| Crystal | Case | Functional | F-H bond length in the molecule [Å] | Widening of the opening (mean in-plane move of the nearest atoms away from the guest) [Å] | Largest displacement of an atom of the sheet [Å] | Deformation energy of the sheet [eV] | Net spin moment [μB] |
|---|---|---|---|---|---|---|---|
| one HF molecule on free-standing monolayer h-BN with a ten-atom hole (two fused rings) whose 8 rim atoms each carry one H | TS geometry for translocation, relaxed defect not the same on both sides, one termed the upper side | r2SCAN+rVV10 | 0.943 | 0.02 | 0.54 | 0.03 | 0.00 |